Computed values

Calculations on RbNa(NO3)2 in Pc with r2SCAN yield a theoretical density of 2.58 g/cc, a decomposition energy ΔEd (compound minus competing phases) of 17 meV per atom and an energy of cohesion of 3.86 eV atom⁻¹.

Calculations on dimanganese phosphide in Cmcm, orthorhombic with r2SCAN yield a theoretical density of 6.10 g/cc, a decomposition energy ΔEd (compound minus competing phases) of 220 meV per atom, an energy of cohesion of 3.61 eV atom⁻¹ and a DOS at EF of 0.54 per eV per atom. Experiment gives Mn2P (phase not stated) a density of 6.32 g/cm³ (hexagonal).

Calculations on TiTaN2 (titanium tantalum nitride) in R-3m, rhombohedral with r2SCAN yield a theoretical density of 10.58 g/cc, a decomposition energy ΔEd (compound minus competing phases) of 157 meV per atom, an energy of cohesion of 7.05 eV atom⁻¹ and a DOS at EF of 0.41 per eV per atom.

With r2SCAN+rVV10, we obtain for AlSn3Sb3 (aluminum tin antimonide) in P3m1, trigonal a theoretical density of 6.12 g/cc, a decomposition energy ΔEd (compound minus competing phases) of 16 meV per atom, an energy of cohesion of 3.28 eV atom⁻¹ and a DOS at EF of 0.26 per eV per atom.

Calculations on intermetallic MnZn2 in P6/mmm, hexagonal with r2SCAN yield a theoretical density of 7.17 g/cc, an energy of cohesion of 2.17 eV atom⁻¹ and a DOS at EF of 0.303 per eV per atom.

With r2SCAN, we obtain for PrPtPb in F-43m a theoretical density of 11.06 g/cc, a decomposition energy ΔEd (compound minus competing phases) of 62 meV per atom and a DOS at EF of 1.64 per eV per atom.

Calculations on Ag2CrSi (silver chromium silicide) in P4mm, tetragonal with r2SCAN yield a theoretical density of 8.33 g/cc, a decomposition energy ΔEd (compound minus competing phases) of 45 meV per atom, an energy of cohesion of 3.55 eV atom⁻¹ and a DOS at EF of 0.21 per eV per atom.

With r2SCAN, we obtain for LiBe4In4Al5Si6N20 in Pc, monoclinic a theoretical density of 4.40 g/cc, a decomposition energy ΔEd (compound minus competing phases) of 50 meV per atom and an energy of cohesion of 5.34 eV atom⁻¹.

With r2SCAN, we obtain for intermetallic La3RuPb in Pnma, orthorhombic a theoretical density of 7.79 g/cc, a decomposition energy ΔEd (compound minus competing phases) of -20 meV per atom, an energy of cohesion of 4.78 eV atom⁻¹ and a DOS at EF of 0.81 per eV per atom.

Calculations on Mn7B3 in P63mc with r2SCAN yield a theoretical density of 6.62 g/cc, a decomposition energy ΔEd (compound minus competing phases) of 105 meV per atom, an energy of cohesion of 4.29 eV atom⁻¹ and a DOS at EF of 0.52 per eV per atom.

Calculations on WOI2 in R-3, rhombohedral with r2SCAN+rVV10 yield a theoretical density of 6.65 g/cc, a decomposition energy ΔEd (compound minus competing phases) of 105 meV per atom, an energy of cohesion of 4.36 eV atom⁻¹ and a DOS at EF of 0.29 per eV per atom.

Calculations on TlBaF5 (thallium barium fluoride) in Pbcm, orthorhombic with r2SCAN+rVV10 yield a theoretical density of 6.61 g/cc, a decomposition energy ΔEd (compound minus competing phases) of 75 meV per atom and an energy of cohesion of 4.27 eV atom⁻¹.

With r2SCAN, we obtain for MgMoN2 (magnesium molybdenum nitride) in R3m, rhombohedral a theoretical density of 6.32 g/cc, a decomposition energy ΔEd (compound minus competing phases) of 39 meV per atom and an energy of cohesion of 5.26 eV atom⁻¹.

Calculations on intermetallic La2Ni in C2/m, monoclinic with r2SCAN yield a theoretical density of 6.60 g/cc, a decomposition energy ΔEd (compound minus competing phases) of 17 meV per atom, an energy of cohesion of 4.37 eV atom⁻¹ and a DOS at EF of 0.91 per eV per atom.

With r2SCAN+rVV10, we obtain for Gd2SnO5 in R-3m a theoretical density of 8.30 g/cc, a decomposition energy ΔEd (compound minus competing phases) of 222 meV per atom and an energy of cohesion of 6.22 eV atom⁻¹.

Calculations on SiS3 in P1, triclinic (NSP calculation) with r2SCAN+rVV10 yield a theoretical density of 1.97 g/cc and an energy of cohesion of 4.06 eV atom⁻¹.

Calculations on ScIn3S6 (scandium indium sulfide) in P-31m, trigonal with r2SCAN+rVV10 yield a theoretical density of 4.43 g/cc, a decomposition energy ΔEd (compound minus competing phases) of 69 meV per atom and an energy of cohesion of 4.13 eV atom⁻¹.

With r2SCAN+rVV10, we obtain for Zn3O2Se in P3, trigonal a theoretical density of 5.69 g/cc, a decomposition energy ΔEd (compound minus competing phases) of 55 meV per atom and an energy of cohesion of 3.57 eV atom⁻¹.

Calculations on Zr2AuIn2 in P-4m2 with r2SCAN yield a theoretical density of 9.28 g/cc, a decomposition energy ΔEd (compound minus competing phases) of 72 meV per atom, an energy of cohesion of 4.39 eV atom⁻¹ and a DOS at EF of 0.34 per eV per atom.

With r2SCAN+rVV10, we obtain for Mg2HgO3 (magnesium mercury oxide) in P63/mmc, hexagonal a theoretical density of 7.06 g/cc, a decomposition energy ΔEd (compound minus competing phases) of 22 meV per atom and an energy of cohesion of 4.30 eV atom⁻¹.

Calculations on SrTiTeO5 in P4/mmm, tetragonal with r2SCAN yield a theoretical density of 4.88 g/cc, a decomposition energy ΔEd (compound minus competing phases) of 185 meV per atom and an energy of cohesion of 5.26 eV atom⁻¹.

With r2SCAN+rVV10, we obtain for Be2(NO3)3F in C2 a theoretical density of 1.55 g/cc, a decomposition energy ΔEd (compound minus competing phases) of 7 meV per atom and an energy of cohesion of 4.35 eV atom⁻¹.

With r2SCAN+rVV10, we obtain for Ag3Ga2P3 (silver gallium phosphide) in Pm, monoclinic a theoretical density of 6.12 g/cc, a decomposition energy ΔEd (compound minus competing phases) of 69 meV per atom, an energy of cohesion of 3.47 eV atom⁻¹ and a DOS at EF of 0.14 per eV per atom.

With r2SCAN+U, we obtain for Sr3Co2O6 (strontium cobalt oxide) in C2/m, monoclinic a theoretical density of 5.29 g/cc and a decomposition energy ΔEd (compound minus competing phases) of 26 meV per atom.